DFT results

Zn4HfSn3O12 in P-1 | DFT (PBEsol) | energy of formation: -1.8 eV/atom
Ru$_{2}$GaV in #123 | MACE-MPA-0 (machine-learned potential) | energy of formation: -0.4 eV/atom
FeSi2 in P4/mmm | HSE06 hybrid DFT | energy of formation: 0.0 eV/atom; vs experimental value: formation enthalpy -77.8 kJ/mol (tetragonal)
Ba2AuCuP2 in P-6m2 | r2SCAN+rVV10 | energy of formation: -1.0 eV/atom
NiCuIn in Amm2 | OFR2 | energy of formation: -0.1 eV/atom
ordered Sr$_{0.5}$Ca$_{0.5}$AuGa in #164 | optPBE-vdW | energy of formation: -0.7 eV/atom
MgNa$_{2}$Cl$_{4}$ in #65 | SevenNet-l3i5 (machine-learned potential) | energy of formation: -1.9 eV/atom
InYLa$_{2}$N in #123 | rMS-RPBEl (remark: doubtful: it includes the strain energy of another functional's geometry) | energy of formation: -0.9 eV/atom
Ag2NaLiZn2Se4 in C222 | optB88-vdW | energy of formation: -0.5 eV/atom
CdHg2ZnTe2S2 in Cm | rev-vdW-DF2 | energy of formation: -0.3 eV/atom
ordered Ta$_{1.5}$Nb$_{0.5}$W in #123 | HSE06 hybrid DFT | energy of formation: -0.1 eV/atom
ordered SnS$_{0.2}$Se$_{0.8}$ in #12 | r2SCAN meta-GGA | energy of formation: -0.4 eV/atom
ordered Zr$_{0.5}$Ti$_{0.5}$NiCuIn in #115 | MACE-MPA-0 (machine-learned potential) | energy of formation: -0.3 eV/atom
Mg2CdZn2Se5 in I-4m2 | r2SCAN meta-GGA | energy of formation: -1.1 eV/atom
MgHfIrZn in F-43m | optPBE-vdW | energy of formation: -0.5 eV/atom
Pt$_{6}$ZrSi$_{4}$ in #187 | r2SCAN+SOC | energy of formation: -0.8 eV/atom